InGaZnO₄ in a low-density amorphous state at 5.24 g/cm³, Ga atom (with a share of the trapped electrons; neighbours O at 1.84, 2.00 and 2.08 Å; nearest metal Zn at 2.75 Å; 1.44 Å from the defect) at an O vacancy (charge 0; the missing O was bonded to 1 Ga and 2 Zn; nearest metals Ga at 1.4 Å, Zn at 1.6 Å, Zn at 2.4 Å, Zn at 3.2 Å and In at 3.5 Å) by r2SCAN (remark: such values missed their lab check; a learned potential made the glass) => ⁷¹Ga quadrupolar coupling constant C_Q -29.5 MHz, quadrupolar asymmetry 0.69